- CsPt2Ge in P63/mmc: DFT (r2SCAN) bulk modulus 48 GPa
- L12 MgPt$_3$: r²SCAN+rVV10 bulk modulus 215 GPa
- Cs2Cu2MgI6 in P21/m: r²SCAN+rVV10 bulk modulus 15 GPa
- tetragonal MgAl$_2$SnAs$_4$ in I$\bar{4}$: DFT (r2SCAN) bulk modulus 64 GPa
- tetragonal Pd$_2$Cu$_8$AgAu$_{13}$ in P4mm: DFT (r2SCAN) bulk modulus 155 GPa
- monoclinic Lu$_2$CrO$_6$ in Pc: DFT (r2SCAN) bulk modulus 114 GPa
- Ba3AgN in Pm-3m: DFT (PBEsol) bulk modulus 32 GPa
- BaHf2N3 in P63/mmc: DFT (r2SCAN) bulk modulus 182 GPa
- trigonal CsMg$_4$Sb$_2$O$_6$F$_7$ in P312: DFT (r2SCAN) bulk modulus 74 GPa
- triclinic Na$_3$Ge$_3$TaSi$_2$O$_{14}$ in P1: DFT (r2SCAN) bulk modulus 80 GPa
- rhombohedral Hf$_3$N in R$\bar{3}$m: DFT (r2SCAN) bulk modulus 157 GPa
- tetragonal ordered In$_{0.75}$Ga$_{0.25}$N in I$\bar{4}$2m: r²SCAN+rVV10 bulk modulus 156 GPa